Simulation summary

Compound, Symmetry, System, Theory, Remark, Result
Ba2CoAuN, "P4/mmm, tetragonal", (001)-plane biaxial strain: -0.5%, DFT-PBEsol, -, N(E) within ~0.2 eV of E_F 0.451 states/eV per atom; energy relative to the unstrained structure 0.568 meV atom⁻¹; direction-averaged in-plane stress σ_ip (positive for tension) -0.727 GPa
NbSbTe, P4/nmm, -, DFT (LDA), -, N(E) within ~0.2 eV of E_F 1.045 states/eV per atom
body-centered tetragonal In, -, +1% uniaxial strain parallel to [001], DFT-PBEsol, -, N(E) within ~0.2 eV of E_F 0.408 states/eV per atom; Fermi velocity averaged over the Fermi surface 15.91 10⁵ m/s
Ti3In, "I4/mmm, tetragonal", -, DFT-PBEsol, -, N(E) within ~0.2 eV of E_F 0.953 states/eV per atom; Fermi velocity averaged over the Fermi surface 2.450 10⁵ m/s
Co2PtNi, "Pmma, orthorhombic", -, rMS-RPBEl, -, N(E) within ~0.2 eV of E_F 0.816 states/eV per atom; spin polarisation of the electronic states near the Fermi level -53.52 %; highest spin moment of any atom 1.913 μ_B
BaSn, P63/mmc, -, vdW-DF-C09, doubtful, N(E) within ~0.2 eV of E_F 1.166 states/eV per atom; Fermi velocity averaged over the Fermi surface 3.742 10⁵ m/s
Zr2BP, "Cmcm, orthorhombic", -, DFT-r2SCAN, -, N(E) within ~0.2 eV of E_F 0.337 states/eV per atom; isotropic shear modulus μ (Hill approximation) 67.06 GPa; E_VRH 170.7 GPa; Poisson's ratio (Hill) 0.273; v_L (polycrystal) 6.169 km s⁻¹; isotropic aggregate V_S 3.449 km s⁻¹
BaLaFeTaO6, I-4, -, MS2, -, N(E) within ~0.2 eV of E_F 0.367 states/eV per atom; spin polarisation of the electronic states near the Fermi level -100 %; highest spin moment of any atom 3.649 μ_B
PbWS2Se2, "P-3m1, trigonal", -, rev-vdW-DF2, -, N(E) within ~0.2 eV of E_F 0.428 states/eV per atom
K2TaAlO6, "Fm-3m, cubic", -, DFT-HSE06, -, N(E) within ~0.2 eV of E_F 0.435 states/eV per atom
NbMoCo6, "P-6m2, hexagonal", -, LAK, -, N(E) within ~0.2 eV of E_F 0.885 states/eV per atom
MnP-type MoAs, Pnma, -, MGGAC, -, N(E) within ~0.2 eV of E_F 0.510 states/eV per atom